DFT results

crystal, symmetry, case, functional, remark, result
Mn₂GeI₆, "P-31m, trigonal", "nanosheet, number of layers: 1", SCAN+rVV10, not the ground state, VBM depth below vacuum 6.08 eV
GeSb2Te4, R3m, "Ti substituting for Sb (site 1 of 2), 1 in 8", LDA (VWN), -, calculated E_LUMO − E_HOMO 0.000 eV
InSbS3Se, P1, -, HSE06 hybrid DFT, -, cell volume per atom 30.8 Å3/atom
Rb₂MgCl₂I₂, "I4/mmm, tetragonal", -, DFT (PBEsol), -, direction-averaged hole mass m_h (harmonic mean) 1.004 m₀; Hill-averaged shear modulus G_H 8.10 GPa; modulus of elasticity (Hill average) 21.05 GPa; C11 36.79 GPa; C12 15.64 GPa
hexagonal niobium diboride, -, -, r2SCAN+SOC, -, density of electronic states g(E) within roughly 0.4 eV on either side of the Fermi level 0.306 states/eV per atom
ScSH (11-20) surface, "P-6m2, hexagonal", 3.5 Å thick film, r2SCAN meta-GGA, -, electron affinity (EA) 5.61 eV
Cu₂HgGeTe₄, "Pmn2₁, orthorhombic", -, r2SCAN0, -, calculated band gap E_g 1.24 eV
Mn₆FeCo₅ (001) surface, "Immm, orthorhombic", 5.9 Å thick film, vdW-DF-C09, -, E_vac − E_F 4.72 eV
Ca₄MgAg₅, "P4/mmm, tetragonal", "Cd_Mg center, sublattice concentration 1/4", DFT (PBEsol), -, density of electronic states g(E) within roughly 0.4 eV on either side of the Fermi level 0.545 states/eV per atom
Mn₅B₃, "Fmmm, orthorhombic", -, optPBE-vdW, -, density of electronic states g(E) within roughly 0.4 eV on either side of the Fermi level 0.857 states/eV per atom; spin polarisation in the vicinity of the Fermi level 30.18 %; maximum local spin moment 1.377 μ_B
CaMgY₂ (110) surface, "P4/mmm, tetragonal", 7.9 Å thick film, HSE12s, doubtful: it includes the strain energy of another functional's geometry, surface energy per unit area 0.83 J/m²
BaRhPt₂Ga₄ (10-10) surface, "R-3m, rhombohedral", 4.9 Å thick film, r2SCAN meta-GGA, -, E_vac − E_F 3.99 eV
hexagonal Fe₃Ge (10-11) surface, -, 15.1 Å thick film, PET-OMat-S (machine-learned potential), -, surface energy per unit area 1.90 J/m²
Sc5Bi, Cmmm, "(100) surface, 8.9 Å film", HSEsol+SOC, doubtful: it includes the strain energy of another functional's geometry, surface energy per unit area 1.07 J/m²
Ga₇As₅Sb₂, "Imm2, orthorhombic", "Sb_As[0] center (site 3 of 3), 28-atom simulation cell, with respect to the elemental phases", SevenNet-0+D3(BJ) (machine-learned potential), -, E_form 0.48 eV
LiCu3Cl4, I-42m, -, r2SCAN meta-GGA, -, calculated band gap E_g 1.63 eV